Computed values

We ran SevenNet-l3i5+D3(BJ) (machine-learned potential) on Hf3SnO8 (space group I-42m) and found that its volume is 11.3 Å³/atom.
When cubic ScAs (scandium arsenide) (space group Fm-3m, No. 225) (at the lattice parameters of ScP) is calculated with DFT-PBEsol, the mean distance to the nearest neighbour is 2.627 Å and the mean distance from the As site to its 6 nearest neighbours is 2.627 Å.
When full-Heusler Li2NaSb (space group Fm-3m) is calculated with DFT (LDA), the energy of formation is -0.64 eV/atom.
We ran DFT-PBEsol on rhombohedral magnesium lead oxide MgPbO3 (space group R3c, No. 161) and found that its computed band gap is 1.00 eV.